| Crystal | Symmetry | System | Method | Remark | Work function [eV] |
|---|---|---|---|---|---|
| Ru<sub>2</sub>PtAg | R3m | (11-20) surface, thickness t = 5.4 Å | HSE | - | 4.55 |
| Y<sub>3</sub>Rh<sub>2</sub>Sn | P4/mmm | (101) surface, thickness t = 9.7 Å | HSE | - | 3.11 |
| Cu<sub>8</sub>Al<sub>3</sub> | C2/m | (100) surface, thickness t = 8.0 Å | r²SCAN | - | 4.43 |
| TiPd<sub>2</sub>In | P6<sub>3</sub>/mmc | (10-10) surface, thickness t = 7.6 Å | GGA-PBEsol | - | 4.56 |
| Co<sub>3</sub>Zn<sub>2</sub>Ge<sub>2</sub> | R-3m | (0001) surface, thickness t = 6.4 Å | GGA-PBEsol | - | 4.03 |
| ScPt<sub>2</sub>Zn | I-4m2 | (100) surface, thickness t = 7.6 Å | r²SCAN+rVV10 | - | 4.33 |
| Ag<sub>2</sub>V<sub>3</sub>S<sub>6</sub>Te | P-62m | (10-10) surface, thickness t = 4.7 Å | LDA | - | 5.23 |
| Sr<sub>2</sub>MgAu | P4/mmm | (110) surface, thickness t = 8.1 Å | GGA-PBEsol | - | 2.66 |
| CrB4 | Pnnm | (001) surface, 5.7 Å film | GGA-PBEsol | - | 4.77 |
| TiPdGe | P-6m2 | (11-20) surface, 6.4 Å film | rMS-RPBEl | - | 4.15 |
| Si2CGe | C2/m | (010) surface, 7.0 Å film | r²SCAN | - | 4.94 |
| Au2Ag | Pnma | (100) surface, 11.6 Å film | WC | doubtful: the k-mesh, or the interpolation on it, may be too coarse | 4.75 |
| Sc<sub>4</sub>RhInGa<sub>2</sub> | R-3m | (10-10) surface, thickness t = 5.5 Å | HSE | - | 3.51 |
| SrCa<sub>2</sub>Zn<sub>2</sub>Si<sub>2</sub> | R-3m | (11-20) surface, thickness t = 10.4 Å | HSE | - | 3.28 |
| MgZn2-type YbCd<sub>2</sub> | - | (10-10) surface, thickness t = 5.1 Å | r²SCAN | - | 3.17 |
| CaMgAu2 | R-3m | (11-20) surface, 11.6 Å film | BLYP | - | 2.73 |
| Co<sub>2</sub>PdNi | P-6m2 | (11-20) surface, thickness t = 3.8 Å | r²SCAN | - | 4.55 |
| SrSn<sub>2</sub>Ge<sub>2</sub> | P-3m1 | (11-20) surface, thickness t = 9.6 Å | PBEsol+D3(BJ) | - | 3.81 |
| CaAu<sub>2</sub>AgAl<sub>2</sub> | P-3m1 | (11-20) surface, thickness t = 4.4 Å | r²SCAN+SOC | - | 4.07 |
| V<sub>4</sub>MoMn<sub>5</sub> | P4/mmm | (110) surface, thickness t = 8.1 Å | HSE | - | 4.87 |
| AuCu<sub>2</sub>In<sub>4</sub> | C2/m | (100) surface, thickness t = 10.7 Å | mBEEF | - | 4.32 |
| Ba<sub>3</sub>Sr | Cmcm | (001) surface, thickness t = 3.4 Å | r²SCAN | doubtful | 2.19 |
| Ti2Se3 | R-3c | (10-11) surface, 10.3 Å film | optPBE-vdW | - | 5.14 |
| Hf<sub>5</sub>TaRu<sub>6</sub> | Immm | (001) surface, thickness t = 20.3 Å | r²SCAN | - | 4.32 |